Simulation summary

1L-PtSeS/1L-WSeTe / HSE06 with r2SCAN's spin-orbit shift (remark: unreliable, as it has next to no gap) / computed lower sheet's gap: 1.49 eV / computed upper sheet's gap: 2.11 eV
1L-CdBr2/1L-GeSe / HSE06 with r2SCAN's spin-orbit shift / computed lower sheet's gap: 1.82 eV / computed upper sheet's gap: 4.38 eV